PSF3 (P-3m1) / BSE on r2SCAN / linear dichroism of the P K edge 1.544 Mb / depth of the P K edge's first peak under the conduction band by the Bethe-Salpeter equation 4.9 eV